Calculated properties

According to r²SCAN+D3(BJ), a two-dimensional structure of Sb3GaSe2S2Te2 (remark: doubtful: it includes the strain energy of another functional's geometry) has a mixing energy relative to isostructural Sb3GaSe4Te2 and Sb3GaS4Te2 sheets of 14.32 meV atom⁻¹. According to PET-MAD-S 1.6 (machine-learned potential), a two-dimensional structure of Sb3GaSe3STe2 (remark: doubtful: it relaxed to a cell whose proportions differ from the given one's by over 8%) has a mixing energy relative to isostructural Sb3GaSe4Te2 and Sb3GaS4Te2 sheets of -5.380 meV atom⁻¹.